Calculated properties

Fm-3m Au(111) on P-3m1 BaMg2P2(10-11), coincidence cell 4 / r2SCAN+rVV10 / shortest film–substrate distance 2.47 Å / interface dipole potential step ΔV 2.38 eV
Fm-3m Au(111) on I4/m XeIF7(001), coincidence cell 2 / r2SCAN+rVV10 / shortest film–substrate distance 2.72 Å / interface dipole potential step ΔV -0.997 eV
P-3m1 Sb2Te(0001) on R-3m KLaO2(10-14), coincidence cell 2 / r2SCAN+rVV10 / shortest film–substrate distance 3.09 Å / interface dipole potential step ΔV 0.800 eV
I4/mcm Mo5Ge3(110) on P21/c HfO2(10-1) / r2SCAN+rVV10 / shortest film–substrate distance 1.97 Å / interface dipole potential step ΔV 0.935 eV
I41md NbP(101) on I41/amd ThSiO4(110) / r2SCAN+rVV10 / shortest film–substrate distance 1.75 Å / interface dipole potential step ΔV 0.650 eV
Fm-3m Pb(100) on P4/nmm PrOCl(001) / r2SCAN+rVV10 / shortest film–substrate distance 3.48 Å / interface dipole potential step ΔV 0.0765 eV
Fd-3m Si(111) on Fd-3m C(111) / r2SCAN+rVV10 / shortest film–substrate distance 1.95 Å
P63/mmc Mg(10-10) on P-31m BaSb2O6(10-11) / r2SCAN+rVV10 / shortest film–substrate distance 1.93 Å / interface dipole potential step ΔV -0.119 eV